Formula, Symmetry, Case, Theory, Remark, Result, measured
tetragonal CdAs₂ (cadmium arsenide), I4₁22, "Se incorporated on the As sublattice (Se_{As}), 6.25% Se doping", r²SCAN, -, unit cell dimension a 8.018 angstrom; lattice parameter c 4.806 angstrom; ⟨d⟩ from the doped site to its 4 NNs 2.690 angstrom; relative change in volume per atom 1.147 %, -
Janus SnSSe, P3m1, -, PBE+D3(BJ), -, unit cell dimension a 3.754 angstrom; lattice parameter c 5.907 angstrom; ρ_calc 5.291 g/cm³; mean distance to the closest neighbouring atom 2.643 angstrom; mean interlayer distance 5.907 angstrom, -
Mg3ZnSn2O8, R-3m, -, PBEsol, -, unit cell dimension a 6.093 angstrom; lattice parameter c 14.84 angstrom, -
rutile ZnF₂, -, "Ag incorporated on the Zn sublattice (Ag_{Zn}), 12.5% Ag doping, +1.6% biaxial strain in the (001) plane", PBE, -, unit cell dimension a 4.880 angstrom; lattice parameter c 3.209 angstrom; ⟨d⟩ from the doped site to its 6 NNs 2.244 angstrom; relative change in volume per atom 2.492 %, -
trigonal ordered CuAl₀.₅Ga₀.₅O₂, P3̄m1, "Na incorporated on the Cu sublattice (Na_{Cu}), on 1 of 8 sublattice sites", PBE, -, unit cell dimension a 2.958 angstrom; lattice parameter c 11.58 angstrom; ⟨d⟩ from the doped site to its 2 NNs 2.052 angstrom; relative change in volume per atom 1.521 %, -
rhombohedral Si₂CGe, R3m, "Mg incorporated on the Si sublattice (Mg_{Si}) (next to 1 Ge and 3 Si), on 1 of 14 sublattice sites", r²SCAN, -, unit cell dimension a 3.442 angstrom; lattice parameter c 18.30 angstrom; ⟨d⟩ from the doped site to its 4 NNs 2.573 angstrom; relative change in volume per atom -3.088 %, -
trigonal ScNbS₂Se₂, P3m1, "Cl incorporated on the Se sublattice (Cl_{Se}) (next to 3 Sc), 25% Cl doping", PBE+D3(BJ), doubtful, unit cell dimension a 3.428 angstrom; lattice parameter c 12.13 angstrom; ⟨d⟩ from the doped site to its 3 NNs 2.634 angstrom, -
trigonal In₅GaN₆ (indium gallium nitride), P3m1, "Mg incorporated on the In sublattice (Mg_{In}) (site 2 of 5), on 1 of 15 sublattice sites", r²SCAN, -, unit cell dimension a 3.474 angstrom; lattice parameter c 16.98 angstrom; ⟨d⟩ from the doped site to its 4 NNs 2.083 angstrom; relative change in volume per atom -1.024 %, -
6R-CaSi2, R-3m, -, PBE, -, unit cell dimension a 3.878 angstrom; lattice parameter c 30.35 angstrom; ρ_calc 2.425 g/cm³; mean distance to the closest neighbouring atom 2.613 angstrom; shortest interatomic distance 2.386 angstrom, "a = 3.88, c = 30.4 Å (C12), density 2.5 g/cm³ (298 K)"
WTi3C4, R-3m, "P substituting for C (next to 3 Ti and 3 W), 1 in 16", PBEsol, -, unit cell dimension a 3.077 angstrom; lattice parameter c 30.17 angstrom; ⟨d⟩ from the doped site to its 6 NNs 2.360 angstrom; relative change in volume per atom 3.334 %, -
tetragonal intermetallic CoAg₂Cu, P4mm, -, PBEsol, -, unit cell dimension a 2.711 angstrom; lattice parameter c 7.527 angstrom; ρ_calc 10.15 g/cm³; mean distance to the closest neighbouring atom 2.579 angstrom; shortest interatomic distance 2.458 angstrom, -
LiO, P-62m, "N substituting for O (site 2 of 2), 1 in 18", PBEsol, -, unit cell dimension a 5.334 angstrom; lattice parameter c 3.944 angstrom; mean separation between the doped site and its nearest neighbour (NN) 1.411 angstrom; relative change in volume per atom 0.571 %, -